formula; symmetry; system; functional; remark; result
ZrNb4N5; R-3m; at the lattice parameters of Nb4TaN5; AM05; -; density of states within about 0.2 eV of the Fermi level 0.450 states/eV per atom
FeSi-type PtAl; -; -; PBEsol; doubtful; density of states within about 0.2 eV of the Fermi level 0.167 states/eV per atom
GaB3As2Sb2; P3m1; uniaxially strained by -0.8% along [0001]; PBE; -; density of states within about 0.2 eV of the Fermi level 0.046 states/eV per atom
B2NAs; C2/m; under biaxial strain of -2% in the (001) plane; GFN1-xTB (tight binding); -; "density of states within about 0.2 eV of the Fermi level 0.089 states/eV per atom; energy relative to the unstrained cell 7.681 meV/atom; mean in-plane stress, positive in tension -6.258 GPa"
ordered W0.8Mo0.2N; P-6m2; under biaxial strain of -1% in the (0001) plane; PBE; -; "density of states within about 0.2 eV of the Fermi level 0.504 states/eV per atom; mean in-plane stress, positive in tension -6.857 GPa"
TiTaSi2; Cmmm; -; PBEsol; -; "density of states within about 0.2 eV of the Fermi level 0.521 states/eV per atom; mean Fermi velocity 4.495 10⁵ m/s"
Ta2N; P-31m; -; PBEsol; -; density of states within about 0.2 eV of the Fermi level 0.334 states/eV per atom
Ni2RuGe; Fm-3m; -; MS2; -; "density of states within about 0.2 eV of the Fermi level 0.947 states/eV per atom; mean Fermi velocity 2.173 10⁵ m/s"
IrNi; Pm-3m; pressure: 1.5 GPa; PBE; -; "density of states within about 0.2 eV of the Fermi level 1.210 states/eV per atom; mean Fermi velocity 3.937 10⁵ m/s"
bismuth monoselenide (BiSe); P63/mmc; at the lattice parameters of InSe; revPBE; doubtful; "density of states within about 0.2 eV of the Fermi level 0.524 states/eV per atom; mean Fermi velocity 7.058 10⁵ m/s"
Hf2ZrTi2N5; I4/mmm; +1.5% biaxial strain in the (001) plane, other dimensions held; PBE; -; density of states within about 0.2 eV of the Fermi level 0.419 states/eV per atom
Co4NbTi; F-43m; -; PBEsol; -; "density of states within about 0.2 eV of the Fermi level 1.500 states/eV per atom; spin polarisation near the Fermi level -1.28 %"
SnNbS2Se2; Cm; shear strain of +1.8% between the [010] and [100] directions; LDA; -; "density of states within about 0.2 eV of the Fermi level 0.351 states/eV per atom; energy relative to the unstrained cell 0.296 meV/atom; shear stress 0.462 GPa"
ReMoS4; P-6m2; -; MS2; -; density of states within about 0.2 eV of the Fermi level 0.560 states/eV per atom
Mo2WHfN4; P2/m; pressure: 2 GPa; revPBE; -; density of states within about 0.2 eV of the Fermi level 0.455 states/eV per atom
ruthenium(IV) oxide (RuO2); P42/mnm; under biaxial strain of +2% in the (001) plane; LDA; -; "density of states within about 0.2 eV of the Fermi level 0.627 states/eV per atom; energy relative to the unstrained cell 11.29 meV/atom; mean in-plane stress, positive in tension 8.331 GPa"